Computed values

Formula	Symmetry	Case	Method	Remark	Result
MgO	Fm-3m	recoiling O atom, bonded to 6 Mg, 184-atom cell at 0 K, kicked along [0.59 -0.85 -1], 46° from pointing at a bonded neighbour, on a line that passes 0.8 Å from the Mg atom 3.5 Å ahead, one trajectory after a recoil of 35.7 eV	RPBE on r2SCAN geometries	not checked against measurements	maximum potential energy along the trajectory relative to the perfect crystal 27.29 eV
hexagonal AlN	P6_3mc, No. 186	primary knock-on nitrogen atom, wurtzite phase, primary knock-on atom with 4 Al nearest neighbors, 192-atom simulation cell, T = 0 K, initial velocity along [0.45 -1 0.55 0.56], 32° from the vector to a nearest neighbor, aimed 1.0 Å wide of the Al atom 1.6 Å ahead, one 22.6 eV recoil event	HSE06 on r2SCAN geometries	not checked against measurements	maximum potential energy along the trajectory relative to the perfect crystal 18.56 eV
Si3N4	-	primary knock-on nitrogen atom, β-Si3N4, 182-atom supercell, T = 0 K, single 20.6 eV recoil event, site not on a 3-fold axis, coordinated by 3 Si, initial velocity along [0.1 -0.05 -0.05 1], 38° from the vector to a bonded atom, Si lying 1.4 Å along and 1.1 Å off the recoil line	r²SCAN	not checked against measurements	maximum potential energy along the trajectory relative to the perfect crystal 17.86 eV
cubic Si	Fd-3m, No. 227	primary knock-on silicon atom, PKA coordinated by 4 Si, 144-atom supercell, 0 K, recoil direction [0.03 -1 0.37], 43° from the direction to a bonded neighbor, impact parameter 1.2 Å with the Si atom 4.3 Å ahead, single trajectory, PKA energy 15.7 eV	r2SCAN molecular dynamics	-	ΔE_pot at 36.55 fs (relative to the pristine crystal) 10.78 eV; ΔE_pot at 55.32 fs (relative to the pristine crystal) 10.90 eV; ΔE_pot at 83.66 fs (relative to the pristine crystal) 13.47 eV
SiGe	F-43m	recoiling Ge atom, bonded to 4 Si, 144-atom cell at 0 K, kicked along [1 0.08 0.09], 55° from pointing at a bonded neighbour, on a line that passes 1.4 Å from the Si atom 4.4 Å ahead, one trajectory after a recoil of 20.6 eV	r²SCAN	not checked against measurements	maximum potential energy along the trajectory relative to the perfect crystal 17.07 eV
Al2O3	-	primary knock-on aluminum atom, corundum lattice, 190-atom box at 0 K, 27.1 eV transferred to an atom with 6 bonds to O, knock-on direction roughly 3° from [0001], 46° from heading straight at a bonded atom, Al atom 2.6 Å ahead lying 0.1 Å off the initial line of flight, single simulation	r2SCAN molecular dynamics	-	ΔE_pot at 3.23 fs (relative to the pristine crystal) 2.41 eV; ΔE_pot at 4.86 fs (relative to the pristine crystal) 5.60 eV; ΔE_pot at 7.41 fs (relative to the pristine crystal) 11.96 eV; ΔE_pot at 11.43 fs (relative to the pristine crystal) 17.12 eV; ΔE_pot at 16.98 fs (relative to the pristine crystal) 11.91 eV; ΔE_pot at 23.99 fs (relative to the pristine crystal) 9.66 eV
hexagonal SiC	P6_3mc, No. 186	primary knock-on silicon atom, one simulation of a 22.6 eV primary knock-on atom with 4 bonds to C on one of the crystallographically distinct 4H sites, supercell of 192 atoms at 0 K, launched towards one bonding partner roughly 3° off their axis, 3° from the direction to a bonded atom and 109° from the c axis, along a line missing the carbon atom 1.9 Å ahead by 0.1 Å	HSE06 on r2SCAN geometries	not checked against measurements	maximum potential energy along the trajectory relative to the perfect crystal 18.51 eV
HfO2	-	primary knock-on oxygen atom, baddeleyite-type monoclinic phase with a < b < c and β = 99°, 192-atom cell, T = 0 K, one run, primary knock-on atom bonded to 4 Hf, launched with 20.6 eV at ~3° off [001] and 50° from head-on with a bonded neighbour, aimed to miss the O atom 2.6 Å ahead by 0.2 Å	r2SCAN molecular dynamics	may be off, as a trajectory didn't conserve energy well	ΔE_pot at 27.36 fs (relative to the pristine crystal) 13.77 eV; ΔE_pot at 41.97 fs (relative to the pristine crystal) 14.03 eV; ΔE_pot at 62.26 fs (relative to the pristine crystal) 15.13 eV; ΔE_pot at 95.95 fs (relative to the pristine crystal) 16.27 eV; ΔE_pot at 140.44 fs (relative to the pristine crystal) 13.96 eV; ΔE_pot at 209.15 fs (relative to the pristine crystal) 14.50 eV